Task: estimate the r2SCAN+rVV10//rev-vdW-DF2 result for orthorhombic ruthenium diboride (remark: not checked against measurements; has imaginary modes).
Answer: ΔfH at T = 298 K within the harmonic approximation -0.323 eV atom⁻¹

Task: estimate the r2SCAN+rVV10//rev-vdW-DF2 result for zincblende cobalt mononitride (remark: not checked against measurements; has imaginary modes).
Answer: harmonic formation enthalpy at 298 K relative to solid Co and gaseous N₂ at 1 bar 0.068 eV atom⁻¹

Task: estimate the RPBE//rev-vdW-DF2 result for Ti₂P (P6̄2m) (remark: not checked against measurements).
Answer: enthalpy of formation at 298 K from solid Ti and black phosphorus (harmonic approximation) -1.050 eV atom⁻¹

Task: estimate the r2SCAN+rVV10//rev-vdW-DF2 result for FeB-type titanium monosilicide.
Answer: ΔfH at T = 298 K within the harmonic approximation -0.824 eV atom⁻¹

Q: What does optB88-vdW//rev-vdW-DF2 give for Ta3B4 (Immm) (remark: not checked against measurements)?
A: The ΔfH at T = 298 K within the harmonic approximation is -0.729 eV atom⁻¹.

Task: estimate the rev-vdW-DF2 result for CuP₂ (copper diphosphide) (P2₁/c) (remark: not checked against measurements).
Answer: enthalpy of formation at 298 K from solid Cu and black phosphorus (harmonic approximation) -0.128 eV atom⁻¹

Task: estimate the r2SCAN+rVV10//rev-vdW-DF2 result for A15 V₃Al (remark: has imaginary modes).
Answer: ΔfH at T = 298 K within the harmonic approximation -0.166 eV atom⁻¹

Task: estimate the rev-vdW-DF2 result for ZrI3 (P63/mcm) (remark: not checked against measurements; has imaginary modes).
Answer: harmonic formation enthalpy at 298 K relative to solid Zr and gaseous I2 at 1 bar -1.252 eV atom⁻¹

Q: What does RPBE//rev-vdW-DF2 give for CrB-type NbB (Cmcm) (remark: not checked against measurements)?
A: The ΔfH at T = 298 K within the harmonic approximation is -0.805 eV atom⁻¹.

Task: estimate the RPBE//rev-vdW-DF2 result for NiO (nickel oxide) (R3̄m) (remark: not checked against measurements; open d shells are described poorly without a U).
Answer: harmonic formation enthalpy at 298 K relative to solid Ni and gaseous O₂ at 1 bar -0.518 eV atom⁻¹

Q: What does rev-vdW-DF2 give for V₈O (P4₂/mnm) (remark: not checked against measurements; open d shells are described poorly without a U)?
A: The harmonic formation enthalpy at 298 K relative to solid V and gaseous O₂ at 1 bar is -0.518 eV atom⁻¹.

Q: What does r2SCAN+rVV10//rev-vdW-DF2 give for Pt3I8 (P41212) (remark: not checked against measurements)?
A: The harmonic formation enthalpy at 298 K relative to solid Pt and gaseous I2 at 1 bar is -0.454 eV atom⁻¹.